Relaxed structures from a DFT study of interstitial N in HfZrO4 (P-1)

They can include metastable forms and reference structures, such as a clean host or a free molecule. Learned potentials proposed many of the starting structures, and made any amorphous part.

A periodic cell (Hf12NO48Zr12, charge +1), relaxed in r2SCAN with forces of up to 0.21 eV/Å left:
73
Lattice="-6.0065 5.1987 -5.2178 -6.0416 -5.2094 -5.2139 -3.3502 0.0228 10.493" pbc="T T T"
O -8.572 -0.838 -7.046
Zr -10.339 0.161 -6.678
Hf -7.417 -2.387 -6.329
Hf -7.404 2.769 -6.304
O -9.141 1.722 -6.063
O -10.941 -1.278 -5.3
O -6.255 -3.907 -5.094
O -6.298 1.242 -5.107
O -11.431 1.267 -5.057
O -8.137 -1.723 -4.421
O -8.153 3.457 -4.406
Hf -9.854 -2.807 -4.089
Hf -4.837 -2.651 -4.08
Hf -9.863 2.393 -4.116
Zr -6.991 -0.186 -3.683
Zr -12.085 -0.221 -3.633
O -8.691 0.889 -3.406
O -10.493 -1.345 -2.685
O -5.391 -1.305 -2.684
O -5.318 3.869 -2.725
O -5.817 -3.811 -2.469
O -5.851 1.374 -2.474
O -10.971 1.383 -2.432
O -12.847 -0.991 -1.794
O -7.687 -0.885 -1.77
O -2.542 -0.885 -1.768
O -7.626 4.334 -1.792
Zr -9.393 0.228 -1.469
Zr -4.26 0.235 -1.479
Zr -14.556 0.114 -1.408
Hf -6.481 2.816 -1.063
Hf -6.508 -2.374 -1.031
O -8.17 1.739 -0.761
O -3.076 1.761 -0.792
O -8.184 -3.482 -0.718
O -10.05 -1.271 -0.081
O -4.933 -1.275 -0.078
N -12.954 0.397 0.214
O -10.446 1.33 0.173
O -5.381 1.29 0.162
O -7.256 -1.714 0.843
O -7.232 3.51 0.808
O -12.308 -1.884 0.942
Hf -8.956 -2.833 1.174
Hf -8.91 2.399 1.154
Zr -11.146 -0.23 1.502
Zr -0.923 -0.229 1.513
Zr -6.043 -0.222 1.566
O -12.985 0.877 1.644
O -2.614 0.918 1.826
O -7.745 0.901 1.87
O -7.763 -4.27 1.956
O -9.592 -1.362 2.545
O -4.432 -1.332 2.537
O -9.586 3.847 2.572
O -10.122 -3.858 2.811
O -10.092 1.345 2.768
O -4.936 1.355 2.781
O -6.793 -0.958 3.472
Zr -3.331 0.256 3.744
Zr -8.503 0.228 3.75
Hf -5.467 -2.314 4.186
Hf -5.582 2.791 4.201
O -7.3 1.703 4.492
O -7.107 -3.609 4.621
O -9.159 -1.28 5.161
O -3.994 -1.243 5.167
O -9.21 3.867 5.183
O -4.468 1.278 5.397
O -6.373 -1.721 6.078
Hf -8.052 2.382 6.377
Zr -5.17 -0.198 6.816
O -6.918 0.846 7.09
